First-principles data

1. initially bare monoclinic HfO2(-111), then modified (O replaced by 2 F: 0.8 per nm²), recoil ejection of F from the surface, kick along the outward normal to the F atom, which has 3 F-Hf bonds to the surface and is outermost, 1.31 nm² cell at 0 K: r2SCAN molecular dynamics (remark: not checked against measurements) estimated outward kinetic energy of the ejected F atom after a recoil of 8.323 eV 0.55 eV, estimated outward kinetic energy of the ejected F atom after a recoil of 10.14 eV 2.37 eV